- zinc-blende GaP (F-43m), Zn on Ga's site next to interstitial H, in its lowest form at each charge: DD-r²SCAN (remark: the pair may not be bound; not checked against measurements) V_rel (q = -2, E_F = VBM) 3.0 Å³, relaxation volume in charge state -2 with the Fermi level at the conduction band minimum 8.8 Å³, lowest (most negative or least positive) strain derivative of the formation energy among defect orientations, (001) biaxial tension, charge state -2, Fermi level at the valence band maximum -22 meV/%, maximum dE_f/dε over defect orientations for biaxial tensile strain in the (001) plane, q = -2, E_F at the VBM -18 meV/%, minimum ∂E_form/∂ε over orientations, uniaxial tension along [110] with lateral relaxation, charge state -2, Fermi level at E_v -16 meV/%, maximum strain derivative of the defect formation energy over orientations, uniaxial tension along [110], charge state -2, Fermi level at the VBM -2 meV/%